First-principles data

* wurtzite GaN (P63mc), F on N's site next to Mn on Ga's site, charge +1, Cs symmetry: RPBE at r2SCAN's lattice average distance between the defect F atom and 3 neighboring Ga atoms 2.154 Å